Computed values

According to RPBE on rescaled r²SCAN geometries, a free-standing 0.67 nm thick (100) film of NbP [I41md] (4 atomic layers, with 2.6 Cl atoms/nm² adsorbed in an ordered layer on the top face, 300 K, current along [010]) (remark: not checked against measurements) has a ballistic conductance per unit width at E − E<sub>F</sub> = -0.2 eV of 3.46 G₀/nm, a ballistic conductance per unit width at E − E<sub>F</sub> = -0.1 eV of 3.38 G₀/nm, a ballistic conductance per unit width at E − E<sub>F</sub> = +0.1 eV of 3.61 G₀/nm and a ballistic conductance per unit width at E − E<sub>F</sub> = +0.2 eV of 2.92 G₀/nm.
At the r2SCAN level, polar orthorhombic Hf<sub>0.5</sub>Zr<sub>0.5</sub>O<sub>2</sub> (space group 29) with cation-site Sc at 12.5% and compensating O vacancies on 3.12% of the O sublattice ((001) film at -2% biaxial strain, one quasi-random Hf14Zr14Sc4O62 cell, uniform polarization reversal through the tetragonal structure) (remark: not checked against measurements; the polar phase is strongly distorted) shows a transition-state energy for polarization switching, relative to the initial polar state of 28.3 meV per formula unit, an end-point energy difference of the switching path (final minus initial) at fixed dopant arrangement of 10.1 meV per formula unit and a ½ΔP on switching, c-axis component of 44.0 μC/cm2.
According to DD-PBE0 on HSE06 geometries, the carbon–silicon complex (C<sub>O</sub>–Si<sub>Hf</sub>) in ferroelectric orthorhombic HfO<sub>2</sub> (charge -1, spin 1/2, on the O site with 4 Hf at a mean 2.18 Å, about C1 symmetry, nucleus: C with 1 Si at 1.86 Å and 3 Hf at 2.32 to 2.42 Å, part of the defect and with the most spin) (remark: this charge is never the stable one; the electron may be partly the host's own) has a ¹³C Fermi contact term a of 55.0 MHz, a dipolar ¹³C hyperfine coupling constant T (A∥ = a<sub>iso</sub> + 2T) of 61.0 MHz and a net unpaired spin inside the atomic Voronoi polyhedron of 0.705 electrons.
At the rev-vdW-DF2 on r²SCAN+rVV10 geometries level, one Se atom on free-standing graphene with a divacancy rebuilt as three pentagons and three heptagons (remark: r2SCAN+rVV10 missed the one such barrier measured; bonds of the sheet break open; partly strain, at r2SCAN+rVV10's lattice constant) shows an energy of the membrane-crossing transition state relative to the separated atom and sheet of 3.23 eV.
According to HSE06, an O vacancy with added 2 F near the interface of SiO2 on Si(001) (model 2) (5.2 Å into the amorphous SiO2 from interface 1) (remark: one site in one model; not checked against measurements) has a total detachment energy of 2 F to free atoms at unchanged charge state 0 of 11.27 eV, an energy to remove 2 F atoms to the free-atom limit, Fermi level at the top of the Si valence band of 11.27 eV, a binding energy vs. 2 free F atoms (bound if > 0), Fermi energy at the centre of the Si gap of 11.27 eV and a binding energy vs. 2 free F atoms (bound if > 0), Fermi energy at the conduction-band minimum of Si of 11.27 eV.
At the RPBE//rev-vdW-DF2 level, the step cyclo[C(CH)CHCHCHCH]* → cyclo[C(C)CHCHCHCH]* + H* on silicon-terminated HfSi(210) (axes b < c < a) (remark: not checked against measurements) shows a reaction energy relative to isolated adsorbed species, without coadsorbate interactions of 0.30 eV.
At the HISS level, N on C's site next to a vacancy of Si in 4H-SiC [P63mc] (on the hexagonal site of C and the quasi-cubic site of Si, net spin 2 μB at charge -1 and 1 μB at charge -2) shows a configuration coordinate displacement ΔQ for the -1/-2 transition of 0.78 amu^½ Å and a max. atomic displacement, -1/-2 of 0.07 Å.
At the RPBE on rescaled r²SCAN geometries level, a suspended (100)-oriented film, 0.45 nm in thickness, of cubic OsAl [Pm-3m, no. 221] (3 atomic layers, both faces Al-terminated, 300 K, current along [010]) (remark: not checked against measurements; the relaxation wasn't fully converged) shows a Sharvin conductance per unit width of 3.71 G₀/nm, a ballistic conductance per unit area of 0.632 ×10¹⁵ S/m², a Sharvin conductance per unit area relative to the bulk value of 0.512, a σ/σ<sub>bulk</sub> in the constant relaxation time approximation with τ = τ<sub>bulk</sub> of 0.317 and a relative contribution of the majority spin channel to the total ballistic conductance of 70 %.
According to rev-vdW-DF2, orthorhombic P [Cmce, no. 64] (black-phosphorus-type structure, axes a < c < b, in tension along [010], other stresses relaxed) (remark: not checked against measurements; in r2SCAN+rVV10 an instability sets in before the peak) has a nominal tensile strain at the stress maximum of 11.2 %.
According to rev-vdW-DF2, gaseous Cr(C10H12O)(CO)3 (C10H12O has SMILES OC1CCCc2ccccc21) (from the crystal with space group P21/c, 8 formula units per primitive cell) has a total dipole moment of 5.85 D and a Cr-C bond length (avg.) of 2.086 Å.
According to r²SCAN with half a core hole, an O atom (neighbours Ga at 1.90 Å (which has 4 O), Zn at 1.95 Å (4 O), In at 2.18 Å (5 O), In at 2.36 Å (6 O); 2.63 Å from the defect) at an O vacancy (charge 0; the missing O was bonded to 1 In, 1 Ga and 2 Zn; nearest metals Ga at 1.5 Å, Zn at 1.5 Å, In at 2.2 Å, Zn at 2.5 Å and Zn at 3.6 Å) in InGaZnO<sub>4</sub> (amorphous, quench rate = 3 K/ps) (1 eV broadening, energy scale calibrated to ZnO's measured peak) (remark: not checked against measurements; a learned potential made the glass) has a σ<sub>peak</sub> (O K-edge absorption, 1st of 2 peaks) of 1.48 Mb and an O K-edge XAS peak cross-section (peak 2 of 2) of 0.49 Mb.
At the ωB97M-V without VV10//ωB97X-D3(BJ) level, gaseous AsMe2(SiMe3) (name: dimethyl(trimethylsilyl)arsine) shows a total dipole moment of 1.17 D.
According to HISS + transition-state theory with r²SCAN prefactors, an O vacancy in amorphous In-Sb oxide (In:Sb = 5:1) (mean over sites) (remark: a learned potential made the glass; not checked against measurements) has a log10 vacancy hopping rate [s⁻¹], lowest-E<sub>a</sub> jump, charge +2, 100 °C of 4.6, a log10 vacancy hopping rate [s⁻¹], lowest-E<sub>a</sub> jump, charge +2, 250 °C of 7.0 and a log10 vacancy hopping rate [s⁻¹], lowest-E<sub>a</sub> jump, charge +2, 400 °C of 8.3.
According to r2SCAN, the beryllium–selenium complex (Be<sub>In</sub>–Se<sub>P</sub>) in ZB InP (charge 0, C3v symmetry, local vibrational mode: the 4th highest of 4, 2-fold degenerate, in a phonon gap) (remark: its lab check passed, but had no case like this) has a harmonic vibrational frequency of 247 cm-1.
At the r²SCAN+rVV10 on rev-vdW-DF2 geometries level, an ordered monolayer of the alcohol C4H10O (R-OH → RO* + ½ H2, R = butyl) on clean Ir(111) (4.49 molecules per nm², 2 per cell) (remark: not checked against measurements; a thicker slab probably binds a little more strongly) shows an energy change per molecule on reaction of the gas with the uncoated surface (negative if energy is released) of -0.36 eV.
At the r²SCAN molecular dynamics level, one impact of a neutral 25 eV Ar atom on β-Si<sub>3</sub>N<sub>4</sub>(0001) with 6.0 NH<sub>2</sub> and 6.0 NH per nm² after 4.0 NH<sub>2</sub> per nm² were exchanged for Cl (incident along the normal, aimed at a point 0.1 Å from the highest Si atom, on a line that passes 0.53 Å from H 0.8 Å above the top and 0.93 Å from N at the top, slab at 0 K, depths below the host's highest atom, negative above it) (remark: the total energy wasn't well conserved; one trajectory, not a mean) shows a projectile kinetic energy E<sub>k</sub> at time 1.2 fs of 25.01 eV, a projectile kinetic energy E<sub>k</sub> at time 7.1 fs of 24.95 eV, a projectile kinetic energy E<sub>k</sub> at time 13 fs of 24.18 eV, a projectile kinetic energy E<sub>k</sub> at time 18.9 fs of 20.24 eV, a projectile kinetic energy E<sub>k</sub> at time 24.8 fs of 14.34 eV and a projectile kinetic energy E<sub>k</sub> at time 26.3 fs of 13.12 eV.
At the r2SCAN level, the sodium–sulfur complex (Na<sub>Zn</sub>–S<sub>O</sub>) in wurtzite ZnO [P6<sub>3</sub>mc, no. 186] (in its lowest form at each charge) (remark: not checked against measurements) shows a relaxation volume of the defect with charge +1, electron chemical potential at the VBM of 17.5 Å3, a defect relaxation volume in charge state +1 at E<sub>F</sub> = E<sub>CBM</sub> of 19.2 Å3, a ∂E^f/∂ε<sub>biax</sub>, (001) plane, tensile ε > 0, q = +1, E<sub>F</sub> = VBM of -125 meV/%, a dE_f/dε for uniaxial stress ∥ [100] (ε > 0 in tension, q = +1, E<sub>F</sub> = E<sub>VBM</sub>, min. over orientations) of -79 meV/% and a maximum strain derivative of the defect formation energy over orientations, uniaxial tension along [100], charge state +1, Fermi level at the VBM of 33 meV/%.
According to DD-PBE0 on HSE06 geometries, the sulfur–scandium complex (S<sub>N</sub>–Sc<sub>Al</sub>) in wurtzite AlN (charge 0, spin 1/2, about Cs symmetry, nucleus: Al with 3 N at 1.85 to 1.87 Å and 1 S at 2.19 Å, 3.8 Å from the atom with the most spin) has a ²⁷Al quadrupolar coupling constant of 9.51 MHz and a net unpaired spin inside the atomic Voronoi polyhedron of 0.024 electrons.
According to r²SCAN molecular dynamics, a primary knock-on arsenic atom in InGaAs<sub>2</sub> (CuAu-ordered zinc blende structure, bonded to 2 Ga and 2 In, 144-atom cell at 0 K, kicked along [1 -0.15 -0.7], 42° from pointing at a bonded neighbour, on a line that passes 1.1 Å from the As atom 4.2 Å ahead) has a peak displacement of the struck atom (6.91 eV recoil) of 2.32 Å, a peak displacement of the struck atom (8.29 eV recoil) of 2.61 Å, a peak displacement of the struck atom (9.95 eV recoil) of 2.94 Å, a peak displacement of the struck atom (11.9 eV recoil) of 3.36 Å, a peak displacement of the struck atom (14.3 eV recoil) of 4.08 Å and a peak displacement of the struck atom (15.7 eV recoil) of 5.40 Å.
At the r2SCAN level, Sn migration by the vacancy mechanism in TaN [P-62m] (on Ta's site, paired with a vacancy of Ta) (remark: not checked against measurements; activation energies built on it missed their lab check) shows a diffusion barrier along [001] of 4.74 eV, an upper bound on the barrier to 3D long-range migration, E<sub>m</sub> of 7.09 eV and a highest transition-state energy among the impurity hops, referenced to the ground-state impurity–vacancy complex of 1.09 eV.
At the G0W0@ωB97X-D3(BJ)//ωB97X-D3(BJ) level, gaseous PCl3 (name: phosphorus trichloride) shows an electron binding energy of occupied level 7, numbered downward from the highest with degenerate levels taken together of 19.7 eV.
At the HSE06 at r²SCAN's lattice level, the nitrogen–nitrogen complex (N<sub>O</sub>–N<sub>O</sub>) in alpha-quartz GeO<sub>2</sub> (charge +1, C1 symmetry, local vibrational mode: the 3rd highest of 5, in a phonon gap) (remark: its lab check passed, but had no case like this) shows a harmonic vibrational frequency of 806 cm-1.
According to HSE06-D3(BJ)//r²SCAN+rVV10, the reaction O-H* + SnMe(NMe2)3 → O-Sn(NMe2)3* + CH4 (first ligand exchange) on α-cristobalite SiO<sub>2</sub>(101) with a single-silanol surface concentration of 4.9 × 10¹⁴ cm⁻² (1.63 nm² cell) has a calculated E<sub>gap</sub> (thin slab, incl. surface states, before reaction) of 7.75 eV, a highest occupied orbital energy E<sub>HOMO</sub> of the unreacted slab (vacuum level at zero) of -9.20 eV, a lowest unoccupied eigenvalue of the slab prior to the step (E<sub>vac</sub> = 0) of -1.44 eV, a calculated E<sub>gap</sub> (thin slab, incl. surface states, TS) of 4.14 eV, a calculated electronic gap of the thin slab model with its surface states following the reaction and release of any volatile product of 4.57 eV and an E<sub>HOMO</sub> − E<sub>vac</sub> of the slab after the reaction step with any gaseous product removed of -5.72 eV.
According to r2SCAN, a Zn atom (bonded to 5 O at 2.01 to 2.28 Å) in amorphous InGaZnO_x (In/Ga/Zn molar ratio 1/1/2) (defect-free, quenched sample 8) (remark: such values missed their lab check; a learned potential made the glass) has a C_Q(⁶⁷Zn) of 8.2 MHz and a η (EFG) of 0.39.